According to PET-OMat-S+D3(BJ) (machine-learned potential), a 2D form of GeSSe (P3m1) (1 layer) has an enthalpy of formation of -0.2 eV/atom.
At the LDA level, rocksalt BrLi (Fm-3m) shows a hole eff. mass (directional harmonic avg.) of 0.934 m₀, a G_VRH of 21.79 GPa, a modulus of elasticity (Hill average) of 53.70 GPa, a single-crystal elastic constant C11 of 62.68 GPa, a single-crystal elastic constant C12 of 18.83 GPa and a single-crystal elastic constant C44 of 21.70 GPa. Measurements on BrLi (Fm-3m) find a shear modulus of 14.7 GPa (rock salt, 300 K, Hill average of single-crystal elastic constants, ultrasonic pulse), a Young's modulus of 37.67 GPa (NaCl structure, polycrystal, 298 K, Voigt-Reuss-Hill average of single-crystal constants, from single-crystal elastic constants), a C11 of 39.4 GPa (rocksalt), a C12 of 18.8 GPa (rock salt, single crystal) and a C44 of 19.3 GPa (295 K).
At the PBEsol level, the (100) facet of GePdPtSi (Pmn2_1) (5.4 Å film) shows a nearest-neighbor distance averaged over all atoms of 2.405 Å, a film thickness (nucleus to nucleus) of 3.558 Å and a minimum nearest-neighbour distance of 2.359 Å.
According to r²SCAN, substitutional germanium on the arsenic site (GeAs) (site 2 of 2) in As3PTa4 (C2) (1 in 12) has a unit-cell edge length a of 4.831 Å, a unit-cell parameter b of 11.63 Å, a unit cell dimension c of 4.827 Å, a ⟨dNN⟩ (dopant site, 6-fold coordination) of 2.614 Å and a relative change in volume per atom of 0.128 %.